Simulation summary

Q: What does r2SCAN+rVV10 with HSE06 band edges give for Fm-3m Mg2Sn(111) on P4/nmm SrHCl(001)?
A: The VBO (Mg₂Sn relative to SrHCl) is 4.13 eV and the CBO (Mg₂Sn relative to SrHCl) is -0.87 eV.

Q: What does r2SCAN+rVV10 with HSE06 band edges give for the Fm3̄m barium fluoride (111)/Fm3̄m magnesium silicide (111) heterojunction?
A: The VBO (BaF₂ relative to Mg₂Si) is -7.10 eV and the CBO (BaF₂ relative to Mg₂Si) is 1.20 eV.

Q: What does r2SCAN+rVV10 with HSE06 band edges give for the I4̄2d copper indium sulfide (110)/Pbam Bi₂Al₄O₉ (010) heterojunction?
A: The VBO (CuInS₂ relative to Bi₂Al₄O₉) is 1.92 eV and the CBO (CuInS₂ relative to Bi₂Al₄O₉) is -0.75 eV.

Task: estimate the r2SCAN+rVV10 with HSE06 band edges result for P-3m1 CaMg2As2(0001) on C2221 Y3TaO7(110).
Answer: VBO (CaMg₂As₂ relative to Y₃TaO₇) 3.60 eV and CBO (CaMg₂As₂ relative to Y₃TaO₇) 0.38 eV

Q: What does r2SCAN+rVV10 with HSE06 band edges give for the Pmn2₁ Cu₃AsS₄ (110)/Fd3̄m magnesium orthogermanate (111) heterojunction?
A: The VBO (Cu₃AsS₄ relative to Mg₂GeO₄) is 3.04 eV and the CBO (Cu₃AsS₄ relative to Mg₂GeO₄) is -1.24 eV.

Task: estimate the r2SCAN+rVV10 with HSE06 band edges result for I41/a BaWO4(001) on I-42m Cu2HgGeS4(001).
Answer: VBO (BaWO₄ relative to Cu₂HgGeS₄) -3.30 eV and CBO (BaWO₄ relative to Cu₂HgGeS₄) 1.83 eV

Q: What does r2SCAN+rVV10 with HSE06 band edges give for P42/mnm MnF2(110) on Aea2 Si2CN4(100)?
A: The VBO (MnF₂ relative to Si₂CN₄) is -0.05 eV and the CBO (MnF₂ relative to Si₂CN₄) is -1.00 eV.

Task: estimate the r2SCAN+rVV10 with HSE06 band edges result for the P2/c scandium niobate (110)/F4̄3m indium arsenide (110) heterojunction.
Answer: VBO (ScNbO₄ relative to InAs) -3.45 eV and CBO (ScNbO₄ relative to InAs) 1.39 eV

Q: What does r2SCAN+rVV10 with HSE06 band edges give for Fm-3m RbCl(100) on I4/mmm BaO2(001)?
A: The VBO (RbCl relative to BaO₂) is -1.60 eV and the CBO (RbCl relative to BaO₂) is 0.83 eV.

Q: What does r2SCAN+rVV10 with HSE06 band edges give for the R3̄m Ba₃Nb₂O₈ (011̄5)/R3̄m CuRhO₂ (101̄1) heterojunction?
A: The VBO (Ba₃Nb₂O₈ relative to CuRhO₂) is -1.60 eV and the CBO (Ba₃Nb₂O₈ relative to CuRhO₂) is 2.30 eV.

Task: estimate the r2SCAN+rVV10 with HSE06 band edges result for the R3̄m RbNdS₂ (101̄1)/P2₁/c Ba₃P₁₄ (101̄) heterojunction (remark: 4f levels left out).
Answer: VBO (RbNdS₂ relative to Ba₃P₁₄) -0.62 eV and CBO (RbNdS₂ relative to Ba₃P₁₄) 0.02 eV

Task: estimate the r2SCAN+rVV10 with HSE06 band edges result for the Pnma YCuS₂ (100)/P6₃/mmc tungsten disulfide (0001) heterojunction.
Answer: VBO (YCuS₂ relative to WS₂) -0.69 eV and CBO (YCuS₂ relative to WS₂) 0.46 eV

Q: What does r2SCAN+rVV10 with HSE06 band edges give for the I4₁/amd zirconium silicate (100)/Pnma strontium indate (100) heterojunction?
A: The VBO (ZrSiO₄ relative to SrIn₂O₄) is -0.63 eV and the CBO (ZrSiO₄ relative to SrIn₂O₄) is 2.38 eV.

Q: What does HSE give for the I4̄2d magnesium germanium arsenide (110)/F4̄3m gallium arsenide (110) heterojunction (remark: not checked against measurements)?
A: The VBO (MgGeAs₂ relative to GaAs) is -0.30 eV and the CBO (MgGeAs₂ relative to GaAs) is -0.11 eV.

Q: What does r2SCAN+rVV10 with dielectric-dependent hybrid r2SCAN band edges give for the F4̄3m beryllium telluride (110)/I4̄2d zinc tin arsenide (110) heterojunction (remark: not checked against measurements)?
A: The VBO (BeTe relative to ZnSnAs₂) is -0.62 eV and the CBO (BeTe relative to ZnSnAs₂) is 1.48 eV.

Q: What does r2SCAN+rVV10 with HSE06 band edges give for the P6₃/mmc InGaO₃ (0001)/P4₂/mnm magnesium fluoride (101) heterojunction?
A: The VBO (InGaO₃ relative to MgF₂) is 2.46 eV and the CBO (InGaO₃ relative to MgF₂) is -3.87 eV.

Task: estimate the r2SCAN+rVV10 with HSE06 band edges result for the Pmn2₁ AgCu₂PS₄ (010)/I4/mmm Sr₃Ti₂O₇ (001) heterojunction.
Answer: VBO (AgCu₂PS₄ relative to Sr₃Ti₂O₇) 0.21 eV and CBO (AgCu₂PS₄ relative to Sr₃Ti₂O₇) -0.75 eV

Q: What does r2SCAN+rVV10 with HSE06 band edges give for the Pmc2₁ AlInN₂ (110) [wurtzite (10-10)]/Fmmm Rb₂P₃ (111) heterojunction?
A: The VBO (AlInN₂ relative to Rb₂P₃) is -1.63 eV and the CBO (AlInN₂ relative to Rb₂P₃) is -0.48 eV.

Task: estimate the r2SCAN+rVV10 with HSE06 band edges result for the Pnma germanium selenide (100)/C2/m Ga₄GeO₈ (201̄) heterojunction.
Answer: VBO (GeSe relative to Ga₄GeO₈) 4.31 eV and CBO (GeSe relative to Ga₄GeO₈) 1.40 eV

Q: What does r2SCAN+rVV10 give for the I4̄2d magnesium germanium arsenide (110)/I4̄2d silver aluminum selenide (110) heterojunction (remark: not checked against measurements)?
A: The VBO (MgGeAs₂ relative to AgAlSe₂) is 0.58 eV and the CBO (MgGeAs₂ relative to AgAlSe₂) is 0.02 eV.

Q: What does r2SCAN+rVV10 with HSE06 band edges give for the F4̄3m boron arsenide (110)/I4̄2d zinc tin arsenide (110) heterojunction?
A: The VBO (BAs relative to ZnSnAs₂) is 0.32 eV and the CBO (BAs relative to ZnSnAs₂) is 1.43 eV.

Q: What does r2SCAN+rVV10 with HSE06 band edges give for F-43m GaAs(100) on Cmc21 SrBi2Ta2O9(100)?
A: The VBO (GaAs relative to SrBi₂Ta₂O₉) is 2.93 eV and the CBO (GaAs relative to SrBi₂Ta₂O₉) is 0.50 eV.

Task: estimate the r2SCAN+rVV10 with HSE06 band edges result for the P2₁/m zirconium triselenide (001)/Pnma lanthanum chromite (001) heterojunction.
Answer: VBO (ZrSe₃ relative to LaCrO₃) 0.46 eV and CBO (ZrSe₃ relative to LaCrO₃) -3.00 eV

Task: estimate the r2SCAN+rVV10 with HSE06 band edges result for the I4̄2m Cu₂CdSnTe₄ (001)/Fm3̄m barium oxide (100) heterojunction.
Answer: VBO (Cu₂CdSnTe₄ relative to BaO) 0.65 eV and CBO (Cu₂CdSnTe₄ relative to BaO) -2.06 eV